Simulation summary

With DFT (r2SCAN), we obtain for H3 La2 O9 P3 in Pnma a calculated minimum vertical gap between the valence and conduction bands of 5.37 eV.
Calculations on Cl8 Np1 Pb1 Tl2 in P2/m with hybrid DFT (HSE06) yield a calculated minimum vertical gap between the valence and conduction bands of 2.37 eV.
With hybrid DFT (HSE06), we obtain for Li1 O4 Pb1 Sc1 in Imma a calculated minimum vertical gap between the valence and conduction bands of 2.58 eV, a calculated band gap with SOC of 2.59 eV and a calculated smallest same-k valence-to-conduction gap with SOC of 2.59 eV.
With hybrid DFT (HSE06), we obtain for Bi1 Br6 Na2 Tl1 in R3 a calculated minimum vertical gap between the valence and conduction bands of 3.77 eV, a calculated band gap with SOC of 2.54 eV and a calculated smallest same-k valence-to-conduction gap with SOC of 2.55 eV.
With GW (G0W0@r²SCAN), we obtain for hexagonal YGaO3 in P63cm a calculated minimum vertical gap between the valence and conduction bands of 5.36 eV, a renormalisation factor Z at the valence-band maximum of 0.78, a quasiparticle weight at the conduction band minimum of 0.84, a calculated band gap with SOC of 5.36 eV and a calculated smallest same-k valence-to-conduction gap with SOC of 5.36 eV.
Calculations on Al1 P1 Se1 in P21/m with r²SCAN+rVV10 yield a calculated minimum vertical gap between the valence and conduction bands of 1.07 eV.
Calculations on K1 La1 Te2 in R-3m with hybrid DFT (HSE06) yield a calculated minimum vertical gap between the valence and conduction bands of 2.81 eV, a calculated band gap with SOC of 1.91 eV and a calculated smallest same-k valence-to-conduction gap with SOC of 2.57 eV.
Calculations on Cr2 Na2 O7 in P-1 with hybrid DFT (HSE06) yield a calculated minimum vertical gap between the valence and conduction bands of 4.10 eV and a calculated band gap with SOC of 4.01 eV.
With hybrid DFT (HSE06), we obtain for GaAlVF6 in P312 a calculated minimum vertical gap between the valence and conduction bands of 3.69 eV.
Calculations on Bi2 Ca1 Cd1 Cs2 in P-4m2 with hybrid DFT (HSE06) yield a calculated minimum vertical gap between the valence and conduction bands of 0.86 eV, a calculated band gap with SOC of 0.24 eV and a calculated smallest same-k valence-to-conduction gap with SOC of 0.36 eV.
Calculations on C14H16Cu2I2N2S in P-1 with r²SCAN+rVV10 yield a calculated minimum vertical gap between the valence and conduction bands of 1.48 eV and a calculated band gap with SOC of 1.43 eV.
With hybrid DFT (HSE06), we obtain for Pt1 Sn1 Th1 in F-43m a calculated minimum vertical gap between the valence and conduction bands of 1.24 eV, a calculated band gap with SOC of 0.95 eV and a calculated smallest same-k valence-to-conduction gap with SOC of 1.13 eV.
Calculations on Np1 Rb3 Sb2 Te6 in C2/m with hybrid DFT (HSE06) yield a calculated minimum vertical gap between the valence and conduction bands of 1.95 eV.
Calculations on C11H9F3RuS in P-1 with hybrid DFT (HSE06) yield a calculated minimum vertical gap between the valence and conduction bands of 5.21 eV and a calculated band gap with SOC of 5.20 eV.
Calculations on F6 Pb1 Tl2 Zn1 in R-3 with hybrid DFT (HSE06) yield a calculated minimum vertical gap between the valence and conduction bands of 4.88 eV, a calculated band gap with SOC of 4.54 eV and a calculated smallest same-k valence-to-conduction gap with SOC of 4.66 eV.
With GW (G0W0@HSE06), we obtain for Ge3 Se1 Te2 in P-3m1 a calculated minimum vertical gap between the valence and conduction bands of 0.41 eV, a renormalisation factor Z at the valence-band maximum of 0.79 and a quasiparticle weight at the conduction band minimum of 0.78.
Calculations on Cr1 F11 Na1 Zr2 in C2/m with hybrid DFT (HSE06) yield a calculated minimum vertical gap between the valence and conduction bands of 3.36 eV.
Calculations on Hf1 In3 Na3 S8 in R-3m with hybrid DFT (HSE06) yield a calculated minimum vertical gap between the valence and conduction bands of 2.51 eV, a calculated band gap with SOC of 2.37 eV and a calculated smallest same-k valence-to-conduction gap with SOC of 2.43 eV.
With GW (G0W0@r²SCAN), we obtain for IrF3 in R-3c a calculated minimum vertical gap between the valence and conduction bands of 3.52 eV, a renormalisation factor Z at the valence-band maximum of 0.71, a quasiparticle weight at the conduction band minimum of 0.73, a calculated band gap with SOC of 3.32 eV and a calculated smallest same-k valence-to-conduction gap with SOC of 3.38 eV.
With hybrid DFT (HSE06), we obtain for C12H19N5O2 in P-1 a calculated minimum vertical gap between the valence and conduction bands of 3.56 eV and a calculated band gap with SOC of 3.53 eV.
With hybrid DFT (HSE06), we obtain for Ce1 Mn1 O4 Rb1 in Imma a calculated minimum vertical gap between the valence and conduction bands of 2.27 eV.
Calculations on Dy1 K3 S6 Y2 in C2/m with hybrid DFT (HSE06) (remark: 4f levels left out) yield a calculated minimum vertical gap between the valence and conduction bands of 3.68 eV.
Calculations on Ba1 O6 Sb2 in P-31m with GW (G0W0@r²SCAN) yield a calculated minimum vertical gap between the valence and conduction bands of 5.79 eV, a renormalisation factor Z at the valence-band maximum of 0.78, a quasiparticle weight at the conduction band minimum of 0.84, a calculated band gap with SOC of 5.66 eV and a calculated smallest same-k valence-to-conduction gap with SOC of 5.77 eV.
With hybrid DFT (HSE06), we obtain for Br4 In1 Na2 Rb1 in P2/m a calculated minimum vertical gap between the valence and conduction bands of 3.75 eV and a calculated band gap with SOC of 3.46 eV.